monoclinic HfO₂, beryllium atom occupying a hafnium lattice site (Be_Hf), net spin 1 μB at charge -1 and 0 μB at charge -2 / r2SCAN meta-GGA (remark: it has rearranged away from the named sites; one charge is never the lowest (negative U); such values missed their lab check) / effective phonon energy (charge -1, along the -1/-2 configuration coordinate): 24 meV / relaxation energy (charge -2, from the geometry of charge -1): 1.20 eV / Huang Rhys factor (charge -2, from the geometry of charge -1): 33 / effective phonon energy (charge -2, along the -1/-2 configuration coordinate): 31 meV / emission width at 0 K (electron capture at charge -1): 0.57 eV